DFT results

With rev-vdW-DF2, we obtain for the band of the Hf-O stretch of OH bonded to Hf (mixed with the bend of OH bonded to Hf; the lower in wavenumber of 2 such; 2 modes per cell) at the reacting site before the step Hf-O-H* + ZrCl4 → Hf-O-ZrCl3* + HCl (earlier: HfCl4 binds at O-H and loses Cl as HCl, then H2O replaces the grafted group's Cl with OH, releasing HCl (three times)) on α-cristobalite SiO2(101) surface with 4.9 single silanol groups per nm² (computational cell 1.6 nm² in area) (remark: not checked against measurements) an absolute IR intensity A per cell (E-field perpendicular to the surface) of 5.2 km/mol.